First-principles data

When the gas-phase dissociation CoMe(CO)4⁺ → Co(CO)4 + CH3⁺ is calculated with ωB97M-V//ωB97X-D3(BJ) (remark: not checked against measurements; the double hybrid and the other functionals disagree), the dissociation energy at 0 K is 4.00 eV.

When the intrinsic I_1 fault on the (0001) plane in beryllium oxide [P6_3mc] (in-plane biaxial strain of +2% (positive = tensile)) is calculated with LDA on r2SCAN geometries, the step in an electron's potential energy across the fault (going towards the cation face) is -0.169 eV.

We ran ωB97M-V/SMD//B3LYP-D4 on the first transition state in the aqueous cleavage of the Ge-N bond of Ge(OH)3-NH2 (a cluster model of the oxidised surface of a nitride of Ge) by F⁻ (3 further explicit waters, etchant at 1 mol/L, associative path; at this point: Ge-F forms) and found that its Ge-N Wiberg bond order (bond to the leaving group) is 0.80, its intrinsic atomic orbital charge on the central Ge is 1.71 e, its intrinsic atomic orbital charge on the leaving N is -0.95 e and its Ge-F Wiberg bond order (forming bond) is 0.13.

When HF-induced splitting of Si(OSiH3)2(OH)-OH (SiO2 model cluster) at its Si–O bond under aqueous conditions (associative alternative to the lowest reaction path identified, at 1 M etchant with 3 more explicit waters) is calculated with ωB97M-V/C-PCM//B3LYP-D4 (remark: this method missed its lab check), the Gibbs energy barrier at 25 °C (largest rise from the reactants or any minimum reached first) is 71.4 kJ/mol.

We ran r2SCAN on an O atom (bonded to 1 In, 1 Ga and 2 Zn; 2.30 Å from the defect) at an O vacancy (charge +2; the missing O was bonded to 3 Ga and 1 Zn; nearest metals Ga at 2.1 Å, Zn at 2.3 Å, Ga at 2.4 Å, Ga at 2.4 Å and Ga at 3.1 Å) in low-density non-crystalline InGaZnO4 (mass density 5.53 g/cm³) (remark: not checked against measurements; a learned potential made the glass; without the cell's charged background, about 0.2 eV higher per unit of positive charge; with the core hole its sign may differ) and found that its initial-state O 1s binding-energy shift (relative to its element's mean in the defect-free film) is 0.46 eV and its initial-state O 1s binding-energy shift (relative to the same atom without the defect) is 0.54 eV.

We ran rev-vdW-DF2 on the reaction 2 NiAl(s) + Al(CH3CH(CH2)CH3)3(g) → Ni2Al3(s) + 21/4 C(s) + 27/4 CH4(g) (remark: this method missed its lab check, putting depositions too far uphill) and found that its electronic reaction energy is -3.13 eV, its reaction free energy with each gas at 1 bar (200 °C) is -6.94 eV, its reaction free energy with each gas at 1 bar (300 °C) is -7.64 eV and its reaction free energy with each gas at 1 bar (400 °C) is -8.32 eV.

We ran r2SCAN on a Ga atom (bonded to 4 O at 1.81 to 1.92 Å) in amorphous phase of In-Ga-Zn-O with 4:2:3 cation stoichiometry (defect-free quenched configuration #3) (remark: such values missed their lab check; a learned potential made the glass) and found that its quadrupole coupling C_Q of ⁷¹Ga is 16.3 MHz and its field-gradient asymmetry η is 0.86.

We ran HSE06 ΔSCF on r2SCAN+rVV10 geometries on a Si atom (in C6H14NSi; bonded to N and 2 C, and to O of the surface) of the adsorbed product of the step O-H* + SiMe3(NC4H8) → O-SiMe2(NC4H8)* + CH4 on amorphous SiO2 with 4.1 OH groups/nm² (0.69 nm⁻² coverage) (remark: its lab check passed, but had no case like this; one small patch, and a learned potential made the glass; the surface is metastable, as it has a lower form; the product may have lower forms) and found that its core-level Si 2p3/2 binding energy (from the vacuum level of the adsorbate-free surface, calibrated to one measured line) is 107.06 eV and its core-level Si 2p3/2 binding-energy shift (relative to the substrate's own line) is -1.85 eV.

When an ordered monolayer of the thiol C8H18S (R-SH → RS* + ½ H2, R = octyl) on bare W(110) (4.04 molecules per nm², 2 per cell) is calculated with r2SCAN+rVV10 on rev-vdW-DF2 geometries (remark: this kind of calculation missed its lab check; such changes were mostly too negative), the change in work function on coating is -2.17 eV.

When a B substitutional on Hf (B_{Hf}) in monoclinic hafnium oxide is calculated with r2SCAN with HSE06 band edges + a polaron self-interaction correction (remark: such peaks were too low in GaN; this method missed its lab check on levels), the emission peak if radiative (electron capture at charge 0) is 3.28 eV.

We ran DD-r2SCAN on an Os substitutional on Ga (Os_{Ga}) in β-gallium oxide [C2/m] (energetically preferred configuration in each charge state) (remark: the supercell may bias an open shell's anisotropy; not checked against measurements) and found that its slope of the formation energy with tensile biaxial strain in the (001) plane (charge +2, Fermi level at the valence band top) is -41 meV/% and its slope of the formation energy with tensile strain under uniaxial stress along [100] (charge +2, Fermi level at the valence band top) is 10 meV/%.

When adsorbed AlI2 on Al-terminated RuAl(100) is calculated with rev-vdW-DF2, the shortest bond from adsorbate Al to surface Al is 2.58 Å, the shortest bond from adsorbate I to surface Al is 2.88 Å and the longest Al-I bond length within the adsorbate is 2.74 Å.

We ran rev-vdW-DF2 with HSE06 band edges on an As substitutional on Si (As_{Si}) in β-silicon nitride (using elemental reference phases for the atomic chemical potentials) (remark: not checked against measurements) and found that its formation energy with Fermi level in mid gap is 5.66 eV and its most stable charge with Fermi level in mid gap is -1 e.

When the reaction Zn* + 2 CH3SH(g) → Zn vacancy holding 2 H + Zn(SCH3)2(g) at a top Zn atom (originally bonded to 3 O) on bare wurtzite ZnO(10-10) (1.34 nm² cell) is calculated with r2SCAN+rVV10 (remark: this method missed its lab check on which materials etch), the overall reaction energy per atom removed is -0.20 eV.

When vacancy-mediated migration of Ru in hafnium diboride [P6/mmm] (substitutional on the Hf site, paired with V_Hf) is calculated with optB86b-vdW on r2SCAN geometries (remark: not checked against measurements; may not be converged with the cell's size), the solute-vacancy binding energy (positive if they attract) is 0.63 eV.

When the reaction O-H* + RuCpEt(CO)2 → O-Ru(C5H5)(CO)2* + C2H6 (RuCpEt(CO)2 = dicarbonyl(cyclopentadienyl)(ethyl)ruthenium) on amorphous TiO2 with 4.1 OH/nm² (10 Pa gas pressure, 1.46 nm² cell) is calculated with transition-state theory on HSE06-D3(BJ)//r2SCAN+rVV10 (remark: not checked against measurements; one patch of a glass that a learned potential made), the Arrhenius activation energy of desorption of the gaseous product (250 °C) is 0.26 eV and the log10 of the rate constant of desorption of the gaseous product in s⁻¹ (250 °C) is 11.8.